LDA gives monoclinic Zn2SiGeP4 (space group Pc) (superlattice period 2 + 2) a DOS near EF (about ±0.4 eV) of 0.152 states/eV per atom.
OFR2 gives Cu5Sn (space group R32) a DOS near EF (about ±0.4 eV) of 0.294 states/eV per atom.
SOGGA11 gives hexagonal AgEuAs (space group P63/mmc) (remark: doubtful) a DOS near EF (about ±0.4 eV) of 2.413 states/eV per atom.
r²SCAN predicts that cubic AlPd3 (space group Pm-3m) has a DOS near EF (about ±0.4 eV) of 0.682 states/eV per atom.
r2SCAN+rVV10 gives L12 Rh3Ta a DOS near EF (about ±0.4 eV) of 0.545 states/eV per atom.
LDA predicts that trigonal Ga2CuNi3TiHf (space group P3m1) (superlattice period 2 + 2) has a DOS near EF (about ±0.4 eV) of 0.562 states/eV per atom.
PBEsol gives monoclinic TaHfTi2C2N2 (space group Cm) (superlattice period 1 + 1) a DOS near EF (about ±0.4 eV) of 0.343 states/eV per atom and a highest Γ-point phonon frequency of the simulation cell of 679.3 1/cm.
HSE06 gives orthorhombic PtPdMo (space group Cmmm) (superlattice period 1 + 1) a DOS near EF (about ±0.4 eV) of 0.563 states/eV per atom, a shear modulus (VRH average) of 113.8 GPa, an E_VRH of 296.4 GPa, a Poisson's ratio (Hill) of 0.302, a polycrystalline longitudinal elastic wave velocity vl of 5.213 km/s and a polycrystalline transverse sound velocity of 2.774 km/s.
r2SCAN+D3(BJ) predicts that orthorhombic Pb2GaTlKCs (space group Pmm2) (superlattice period 1 + 1) has a DOS near EF (about ±0.4 eV) of 0.317 states/eV per atom.
PBEsol predicts that tetragonal InCuCoCr (space group P4/mmm) (superlattice period 2 + 2) has a DOS near EF (about ±0.4 eV) of 0.843 states/eV per atom, a spin polarization near EF of 49.80 %, a largest on-site spin moment of 3.289 μ_B, a spin-orbit-induced magnetic anisotropy energy (positive for an easy axis) of 0.013 meV per atom, a magnetocrystalline anisotropy energy density (positive for an easy axis) of 0.154 MJ/m³ and an element-resolved orbital moment for the most magnetic element of -0.016 μ_B.
rev-vdW-DF2 gives trigonal Sn2Zr2S4Se3Te (space group P3m1) (superlattice period 4 + 4) a DOS near EF (about ±0.4 eV) of 0.209 states/eV per atom.
PBEsol gives tetragonal CoIrW2 (space group P4/mmm) a DOS near EF (about ±0.4 eV) of 0.599 states/eV per atom.